DFT results

[DFT-r2SCAN] orthorhombic barium disilicide (space group Pnma, orthorhombic), temperature: 300: lattice thermal conductivity along the most conductive direction at 300 K (BTE, r2SCAN) = 1.60 W m⁻¹ K⁻¹, isotope-pure κph at T = 300 K, averaged over directions (BTE, r2SCAN) = 1.45 W m⁻¹ K⁻¹, four-phonon scattering fraction for heat-carrying modes at 300 K from the Boltzmann transport equation with r2SCAN = 5.0 %, Λ at κ_cum/κL = 0.5 (r2SCAN phonon BTE, 300 K) = 33.9 nm, a-axis lattice thermal conductivity at 300 K (r2SCAN, phonon BTE) = 1.29 W m⁻¹ K⁻¹, lattice thermal conductivity along the b axis at 300 K (BTE, r2SCAN) = 1.60 W m⁻¹ K⁻¹; vs observed: thermal conductivity = 1.55 W/(m K) (293 K)
[DFT-r2SCAN] CoNiS4 (space group P21/c, monoclinic), temperature: 300 (remark: without scattering by electrons or spins; metallic, and in good metals electrons carry most of the heat; the lattice part leaves out scattering by electrons, so may be too high): lattice thermal conductivity along the most conductive direction at 300 K (BTE, r2SCAN) = 11.88 W m⁻¹ K⁻¹, isotope-pure κph at T = 300 K, averaged over directions (BTE, r2SCAN) = 11.08 W m⁻¹ K⁻¹, a-axis lattice thermal conductivity at 300 K (r2SCAN, phonon BTE) = 11.88 W m⁻¹ K⁻¹, lattice thermal conductivity along the b axis at 300 K (BTE, r2SCAN) = 10.46 W m⁻¹ K⁻¹, c-axis lattice thermal conductivity at 300 K from the Boltzmann transport equation with r2SCAN = 10.08 W m⁻¹ K⁻¹
[DFT-r2SCAN] forsterite (Mg2SiO4) (space group Pnma), temperature: 300: lattice thermal conductivity along the most conductive direction at 300 K (BTE, r2SCAN) = 13.97 W m⁻¹ K⁻¹, isotope-pure κph at T = 300 K, averaged over directions (BTE, r2SCAN) = 11.07 W m⁻¹ K⁻¹, four-phonon scattering fraction for heat-carrying modes at 300 K from the Boltzmann transport equation with r2SCAN = 4.1 %, Λ at κ_cum/κL = 0.5 (r2SCAN phonon BTE, 300 K) = 30.0 nm, a-axis lattice thermal conductivity at 300 K (r2SCAN, phonon BTE) = 6.54 W m⁻¹ K⁻¹, lattice thermal conductivity along the b axis at 300 K (BTE, r2SCAN) = 12.09 W m⁻¹ K⁻¹; vs observed: thermal conductivity = 3 W/(m K) (forsterite, ceramic, approximate typical value)
[DFT-r2SCAN] iron diboride (space group Pnma, orthorhombic), temperature: 300: lattice thermal conductivity along the most conductive direction at 300 K (BTE, r2SCAN) = 56.94 W m⁻¹ K⁻¹, isotope-pure κph at T = 300 K, averaged over directions (BTE, r2SCAN) = 55.82 W m⁻¹ K⁻¹, four-phonon scattering fraction for heat-carrying modes at 300 K from the Boltzmann transport equation with r2SCAN = 2.0 %, Λ at κ_cum/κL = 0.5 (r2SCAN phonon BTE, 300 K) = 79.5 nm, a-axis lattice thermal conductivity at 300 K (r2SCAN, phonon BTE) = 50.54 W m⁻¹ K⁻¹, lattice thermal conductivity along the b axis at 300 K (BTE, r2SCAN) = 56.94 W m⁻¹ K⁻¹
[DFT-r2SCAN] V5Si3N (space group P63/mcm, hexagonal), temperature: 300 (remark: without scattering by electrons; metallic, and in good metals electrons carry most of the heat; the lattice part leaves out scattering by electrons, so may be too high): lattice thermal conductivity along the most conductive direction at 300 K (BTE, r2SCAN) = 21.19 W m⁻¹ K⁻¹, isotope-pure κph at T = 300 K, averaged over directions (BTE, r2SCAN) = 17.75 W m⁻¹ K⁻¹, a-axis lattice thermal conductivity at 300 K (r2SCAN, phonon BTE) = 15.78 W m⁻¹ K⁻¹, lattice thermal conductivity along the b axis at 300 K (BTE, r2SCAN) = 15.78 W m⁻¹ K⁻¹, c-axis lattice thermal conductivity at 300 K from the Boltzmann transport equation with r2SCAN = 21.19 W m⁻¹ K⁻¹
[DFT-r2SCAN] ZrPt8 (space group I4/mmm), temperature: 300 (remark: without scattering by electrons; metallic, and in good metals electrons carry most of the heat; the lattice part leaves out scattering by electrons, so may be too high): lattice thermal conductivity along the most conductive direction at 300 K (BTE, r2SCAN) = 6.13 W m⁻¹ K⁻¹, isotope-pure κph at T = 300 K, averaged over directions (BTE, r2SCAN) = 5.32 W m⁻¹ K⁻¹, a-axis lattice thermal conductivity at 300 K (r2SCAN, phonon BTE) = 4.88 W m⁻¹ K⁻¹, lattice thermal conductivity along the b axis at 300 K (BTE, r2SCAN) = 4.88 W m⁻¹ K⁻¹, c-axis lattice thermal conductivity at 300 K from the Boltzmann transport equation with r2SCAN = 6.13 W m⁻¹ K⁻¹